At the hybrid DFT (HSE06) level, an indium dopant on a palladium site (InPd) in SrPdP (space group P2₁3) (substitution level 1/8) shows a ΔE_sub of 1.91 eV.
According to DFT (r2SCAN), an arsenic dopant on a silicon site (AsSi) (site 1 of 2) in PdSi₃P₄ (space group I4̄2m) (substitution level 1/12) has a ΔE_sub of 1.92 eV.
At the BEEF-vdW level, P substituting for Se in TaPtSe2Te2 (space group P-3m1) (1 in 8) shows a ΔE_sub of 0.49 eV.
At the MACE-MPA-0 (machine-learned potential) level, Sn substituting for Ge (site 1 of 3) in Sc2Pt3IrGe4 (space group C222) (1 in 12) shows a ΔE_sub of 0.27 eV.